bare Rh(111), etch step HF(g) → F (on 3 Rh) + H (on 3 Rh) (HF breaking its H-F bond), 0.99 nm² cell by rev-vdW-DF2//r2SCAN+rVV10 (remark: not checked against measurements; its electronic state is in doubt; r2SCAN+rVV10's magnetism here may be an artefact) => activation energy Ea, referenced to the adsorbed state 0.55 eV, TS energy relative to separated reactants 0.38 eV, reverse barrier 0.71 eV, overall activation barrier (maximum energy increase from any state to a subsequent one) 0.55 eV
clean (100) surface of TiN, reaction Ru(EtCp)(dmpd) → Ru(EtCp)* + dmpd* (Ru(EtCp)(dmpd) = (2,4-dimethylpentadienyl)(ethylcyclopentadienyl)ruthenium) at a full inhibitor layer of pyridine (bound by pyridine → C5H4N* + ½ H2; 4.5 per nm²), less one molecule per cell,, 1.78 nm² supercell, gas pressure 10 Pa by transition-state theory on rev-vdW-DF2//r2SCAN+rVV10 (remark: not checked against measurements; a structure isn't fully relaxed; from a constrained structure, not a true saddle; its electronic state is in doubt; the final products' energy is unknown; with estimated vibrations) => log10 of the site-normalized net reaction rate in s⁻¹ at 150 °C, with competing channels neglected -82.1, log10 of the site-normalized net reaction rate in s⁻¹ at 250 °C, with competing channels neglected -66.7, log10 of the site-normalized net reaction rate in s⁻¹ at 350 °C, with competing channels neglected -56.2
B-doped wurtzite AlN with B on 8.33% of cation sites, (0001)-oriented film at -3% biaxial strain, single Al₄₄B₄N₄₈ special quasirandom structure by r2SCAN+rVV10 => mean qB(Al) 2.50 e, mean qB(B) 2.22 e, mean qB(N) -2.48 e
amorphous oxide with a metal composition of In:Ga:Zn = 1:1:4, In atom (with a share of the trapped electrons; neighbours O at 2.19, 2.28, 2.34 and 2.63 Å; nearest metal In at 3.36 Å; 1.83 Å from the defect) at an O vacancy (charge 0; the missing O was bonded to 2 In and 2 Zn; nearest metals In at 1.8 Å, In at 2.2 Å, Zn at 2.4 Å, Zn at 3.0 Å and Zn at 3.4 Å) by r2SCAN (remark: not checked against measurements; a learned potential made the glass; it may ionize in a larger cell; with the core hole its sign may differ) => In 1s binding energy shift in the initial-state approximation, relative to the In mean in the pristine film 0.55 eV, In 1s binding energy shift in the initial-state approximation, relative to the same atom without the defect 0.16 eV
platinum (space group Fm-3m), suspended (100)-oriented film, 1.76 nm in thickness,, d = 9 ML, current parallel to [001], T = 300 K by RPBE on rescaled PBEsol geometries (remark: not checked against measurements) => ballistic electrical conductance per unit width with a rigid -0.2 eV shift of the Fermi level 40.1 G₀/nm, ballistic electrical conductance per unit width with a rigid -0.1 eV shift of the Fermi level 38.8 G₀/nm, ballistic electrical conductance per unit width with a rigid +0.1 eV shift of the Fermi level 31.5 G₀/nm, ballistic electrical conductance per unit width with a rigid +0.2 eV shift of the Fermi level 28.3 G₀/nm
CHOH on the Al-terminated (100) surface of RuAl by RPBE//rev-vdW-DF2 (remark: the same calculation in rev-vdW-DF2 missed its lab check) => E_f [CH₄(g)/H₂O(g)/H₂(g) reference] 2.54 eV
isolated system of one neutral nitrogen atom and one neutral tantalum atom, lowest state identified, atoms colliding head-on, vs. initial relative kinetic energy by scalar-relativistic LDA (remark: not checked against measurements; lacks spin-orbit coupling, which matters here) => r_min at 1 eV 1.270 angstrom, r_min at 3 eV 1.242 angstrom, r_min at 10 eV 1.165 angstrom, r_min at 30 eV 1.035 angstrom, r_min at 100 eV 0.844 angstrom
amorphous-phase HfO₂, θ(F) = 6.7 nm⁻², etch step *HfF4 + *O + HF(g) + H2O(g) → *HfF4-F + *O-H + H2O(g) (HF splitting its H-F bond over HfF4 and O, with H2O as the proton's relay), initial bond lengths at one Hf site: Hf–O 1.96, 2.03, 2.03 Å, Hf–F 2.16, 2.18, 2.25, 2.43 Å, cell area 1.19 nm² by rev-vdW-DF2//r2SCAN+rVV10 (remark: not checked against measurements; one patch of a glass that a learned potential made; one site of one small amorphous model; the surface is metastable, as it has a lower form) => total adsorption energy of both molecules before reaction, negative if bound -1.73 eV
Si(111):Cl, reaction AsH3(g) + Cl* → AsH2* + HCl(g) (exchange with a surface group; the two bonds swap partners) at a surface Si atom, periodic cell with a 1.15 nm² cross section by HSE06-D3(BJ)//r2SCAN+rVV10 with a ωB97M-V cluster correction (remark: not checked against measurements) => binding energy of the reactant to the surface (negative if bound) -0.18 eV, reaction energy after byproduct desorption, relative to the separated reactants 0.30 eV, reaction energy from isolated reactants to adsorbed products (before desorption) 0.15 eV, energy cost of releasing the product molecule from the surface into the gas phase 0.16 eV
O interstitial in amorphous In-Zn-O (In:Zn = 1:2), at a site where it rests at charge 0 as a peroxide ion, with O bonded to Zn at 1.97 Å, Zn at 2.08 Å, and O bonded to In at 2.13 Å, In at 2.23 Å, Zn at 2.42 Å by DD-PBE0 (remark: a learned potential made the glass; not checked against measurements, and a related check on crystals missed; one site in one model) => (0/2−) CTL below the CBM 0.69 eV, (0/2−) CTL above the VBM 2.04 eV
Al₂Ca (space group Fd-3m), antisite calcium on the aluminum sublattice (CaAl) by RPBE + dilute-defect thermodynamics (remark: not checked against measurements) => Arrhenius formation energy at 300 °C at exact stoichiometry 1.69 eV, apparent activation energy of defect formation at 300 °C for a 0.2 at.% Al excess 2.88 eV, apparent activation energy of defect formation at 300 °C for a 0.2 at.% Ca excess 0.00 eV
reaction C₂H₅Cl(g) → CH₂Cl(g) + CH₃(g), parent molecule: chloroethane by ωB97M-V//ωB97X-D3(BJ) (remark: not checked against measurements) => BDE(0 K) 3.78 eV
amorphous gallium zinc oxide (1:1 Ga:Zn) with one O replaced by F, in place of an O atom that was bonded to two Ga (1.92, 1.96 Å) and two Zn (2.00, 2.21 Å) by HISS (remark: a learned potential made the glass; not checked against measurements; one site in one model; the ion has left its site, so it's more like an interstitial near a neutral vacancy) => (+/−) CTL below the CBM -0.16 eV
silicon dangling bond back-bonded to three nitrogen atoms near the interface of Si₃N₄ on polar GaN faces, depth 1.0 Å in a-Si₃N₄ from interface 2 with the N face (000-1) of GaN by HSE06 (remark: one site in one model; one charge is only metastable; this method missed its lab check) => ε(0/-1) − E_VBM, GaN 3.23 eV, (0/-1) charge transition level below the CBM of GaN -0.02 eV, 0/-1 trap level above the valence band edge of amorphous Si₃N₄ 2.92 eV, CTL (0/-1) depth below the a-Si₃N₄ CBM 1.52 eV
InGaZnO4 (space group P2/m), N on O's site next to a vacancy of In, with its cations ordered, in its lowest form at each charge by r2SCAN (remark: the supercell may bias an open shell's anisotropy; not checked against measurements) => ∂E^f/∂ε_biax, (001) plane, tensile ε > 0, q = +1, EF = VBM 116 meV/%, ∂E_form/∂ε for [100] uniaxial loading with free lateral relaxation, tensile strain positive, charge +1, Fermi energy at the VBM -31 meV/%
vacuum-separated Hf₀.₅Zr₀.₅O₂ (011) slab containing 8 cation planes and constructed from the non-centrosymmetric orthorhombic structure (space group Pca2_1), polarization along the c axis, alternating Hf/Zr layers, coverage of 2 H₂O per 37 Å² on each surface by r2SCAN+rVV10 (remark: not checked against measurements; includes the effect of the field from its faces' net charge; it may have no barrier to the lower form; only metastable) => excess normal force per unit width per face along the 5.25 Å cell edge (positive in tension) -1.20 N/m, excess stress per surface transverse to the 5.25 Å cell edge (positive values tensile) 0.37 N/m, magnitude of the excess shear stress per face along the 5.25 Å cell edge 0.12 N/m
amorphous HfSiO4, reaction Hf-O + NH3 → Hf-NH2 + H-O of one molecule with one Hf-O bond, at one 2.16 Å bond picked as typical, with the attacked Hf bonded to 7 O, and the leaving O to 3 Hf at angles of 90° and 147° to the bond by r2SCAN+rVV10 (remark: this method missed its lab check on reaction energies; a learned potential made the glass; other bonds change too; the search is unsure in glasses with a metal; the attacked bond doesn't fully break) => ΔGr (T = 25 °C, pi = 1 bar for every gas) 1.09 eV, ΔGr (T = 400 °C, pi = 1 bar for every gas) 1.75 eV, ΔGr (T = 900 °C, pi = 1 bar for every gas) 2.59 eV
an adlayer of atomic F on Si-terminated CoSi2(111), 1.12 nm² cell by rev-vdW-DF2 (remark: not checked against measurements; the surface itself rearranges; lies above a mixture of thinner and denser layers in rev-vdW-DF2; the thin slab's top layer has slid) => E_form per adsorbate (mean, 9.0 nm⁻², F₂(g) reference) -3.91 eV, E_form per adsorbate (mean, 9.9 nm⁻², F₂(g) reference) -3.85 eV, E_form per adsorbate (mean, 11.7 nm⁻², F₂(g) reference) -3.78 eV
polar orthorhombic (Pca21) Hf₀.₅Zr₀.₅O₂ with Ce on 9.38% of the cation sites, fully relaxed Zr₁₅Hf₁₄Ce₃O₆₄ supercell, one special quasi-random structure by PBEsol (remark: not checked against measurements) => K_VRH 211 GPa, modulus of rigidity (Hill average) 100 GPa
perovskite-phase SrTiO₃ with Hf occupying 4 of the Ti sites in 8 formula units, one quasi-random cell, stress-free, space group Cc by PBEsol (remark: not checked against measurements) => lowest Γ-point optical phonon frequency (40-atom cell, no LO-TO splitting) 35 cm⁻¹, frequency of the highest zone-center optical mode (40 atoms per cell, no LO/TO splitting) 837 cm⁻¹
Si–N scission of a water-solvated silicon nitride cluster (Si(NH₂)₃-NHSi(NH₂)₃) by HF in combination with the H₃O⁺ cation, explicit solvation by 3 extra waters, 1 molar etchant in preassociated form, associative channel by B3LYP-D4/C-PCM (remark: this method missed its lab check; probably overstates the barrier, as another protonated group would leave first; ωB97M-V's Si-N barriers are far below those from measured etch rates) => free energy rise between the two structures that determine the ωB97M-V barrier (25 °C) 51.6 kJ/mol
perovskite-phase SrTiO₃ with Hf occupying 1 of the Ti sites in 4 formula units, (111)-oriented film under +2% biaxial strain, space group P1 by PBEsol (remark: not checked against measurements; for one orientation of the dopants) => energy of the strained cell relative to the stress-free cell 43.5 meV per formula unit, mean in-plane stress (positive for tension) 5.6 GPa
gas-phase reaction Sb(OH)3 → Sb(OH)2 + OH by a collision-limit estimate on ωB97M(2)//PBE0-D3(BJ) (remark: not checked against measurements) => common logarithm of an upper bound on the high-pressure-limit rate constant in s⁻¹ at 200 °C -24.2, common logarithm of an upper bound on the high-pressure-limit rate constant in s⁻¹ at 300 °C -16.9, common logarithm of an upper bound on the high-pressure-limit rate constant in s⁻¹ at 400 °C -11.8
amorphous oxide with a metal composition of In:Ga:Zn = 3:1:2, O atom (bonded to 2 In and 2 Zn; 3.05 Å from the defect) at an O vacancy (charge +2; the missing O was bonded to 3 In and 1 Zn; nearest metals Zn at 1.9 Å, In at 2.3 Å, In at 2.4 Å, In at 2.6 Å and In at 3.4 Å) by LAK on r2SCAN geometries (remark: such values missed their lab check; a learned potential made the glass; includes a lasting rearrangement of the glass) => electric quadrupole coupling constant C_Q of the O-17 nucleus 3.43 MHz
cobalt trifluoride (space group R-3c) by RPBE//rev-vdW-DF2 (remark: not checked against measurements; open d shells are described poorly without a U) => Gibbs free energy of formation at 200 °C from solid Co and F₂ gas at 1 bar (harmonic approximation) -1.254 eV atom⁻¹, Gibbs free energy of formation at 300 °C from solid Co and F₂ gas at 1 bar (harmonic approximation) -1.188 eV atom⁻¹, Gibbs free energy of formation at 400 °C from solid Co and F₂ gas at 1 bar (harmonic approximation) -1.124 eV atom⁻¹
HfO₂ in the tetragonal P42/nmc structure with Ca replacing 3.12% of the cations, charge-balanced by vacancies on 1.56% of the O sites, coherent with the (111) plane of the polar phase at +1% biaxial strain, in its own most stable orientation, one SQS supercell (Hf₃₁CaO₆₃) by r2SCAN+rVV10 (remark: the tetragonal cell is distorted, and is tetragonal only on average) => effective coordination of Ca atoms 6.8, average length of bonds to Ca 2.323 angstrom, effective coordination of Hf atoms 6.5, average length of bonds to Hf 2.128 angstrom, effective coordination of O atoms 3.4, average length of bonds to O 2.133 angstrom
amorphous In-Zn oxide (In:Zn = 1:5), In atom (neighbours O at 2.12, 2.17, 2.20 and 2.33 Å; H at 1.73 Å; nearest metal Zn at 3.02 Å; 1.73 Å from the defect) at an O vacancy holding one H (charge -1; as H on metal; the missing O was bonded to 3 In; nearest metals In at 2.1 Å, In at 2.1 Å, In at 2.3 Å, In at 3.5 Å and Zn at 3.5 Å) by HSE06 on r2SCAN geometries (remark: such values missed their lab check, which had only other elements; a learned potential made the glass; it may ionize in a larger cell; metals trap two of the electrons, and in HSE06 such forms are almost never as stable as charge +1) => C_Q(¹¹⁵In) -352 MHz, EFG tensor asymmetry 0.85
zinc oxide, substitutional sulfur impurity at the oxygen site (SO), neutral defects at 1e20 cm⁻³ by HSE06 (partly with r2SCAN force constants) + T-matrix and Boltzmann transport (remark: the same calculation in r2SCAN missed its lab check; the longest shear waves are probably too slow) => mean phonon-defect scattering rate at 0.5 THz (force-constant perturbation only) 0.0065 ns⁻¹, mean phonon-defect scattering rate at 1 THz (force-constant perturbation only) 0.095 ns⁻¹
clean W(110) vs. amorphous SiO₂ with 4.1 OH/nm², initial uptake of (cyclopentadienyl)tris(dimethylamido)hafnium after the inhibitor iodoethane (100 Pa; a layer with a one-molecule gap in each cell wherever it stays), precursor partial pressure 10 Pa by transition-state theory on optB88-vdW//r2SCAN+rVV10 (no better than guessing on published processes) (remark: r2SCAN+rVV10 missed its lab check on sticking probabilities; first steps on ideal surfaces, not a film's selectivity; one patch of a glass that a learned potential made; the slab has a lower form; this approach missed its lab check on selectivity; uptake on W(110) is rough) => log10(R_W(110)/R_SiO₂) for uptake at 150 °C -4.7, log10(R_W(110)/R_SiO₂) for uptake at 250 °C -5.9, log10(R_W(110)/R_SiO₂) for uptake at 350 °C -6.7
gaseous Ta(NtBu)(NH2)3⁺, doublet, cation of: triamido(tert-butylimido)tantalum by ωB97X-D3(BJ) => zero point energy (ZPE) 5.485 eV
amorphous Si3N4 with 4.3 NH2 and 4.3 NH per nm², reaction N-H* + SiPh(OMe)3 → N-SiPh(OMe)2* + MeOH (SiPh(OMe)3 = trimethoxy(phenyl)silane), 1.16 nm² cell, gas at 10 Pa by transition-state theory on optB88-vdW//r2SCAN+rVV10 (remark: r2SCAN+rVV10 missed its lab check on sticking probabilities; its edge-sharing tetrahedra may be unusually reactive; one patch of a glass that a learned potential made; the slab has a lower form) => log10 of the backward rate constant (s⁻¹) at 250 °C 3.6, base-10 logarithm of the reactive sticking coefficient, 250 °C -9.4
tetragonal rutile tin dioxide, fluorine interstitial defect (Fᵢ), at the energy minimum of the migration path by HSE06 (remark: a rival form or path lies close; not checked against measurements) => lowest principal value of the force dipole tensor at defect charge q = +1, Fermi level at the top of the valence band (positive when it dilates the crystal) 6.4 eV, intermediate principal double-force moment of the defect (elastic dipole, positive = expansive), charge +1, Fermi level at the top of the valence band 6.6 eV, maximum principal elastic dipole, charge +1, EF − E_VBM = 0 (positive for expansion) 16.5 eV